DFT results

## Hf2InC (No. 166)
HSE06 hybrid DFT results
enthalpy of formation: -0.8 eV atom⁻¹

## Co8FeAg (P2/c), 2 + 2 superlattice
HSE06 hybrid DFT results
theoretical band gap: 0.0 eV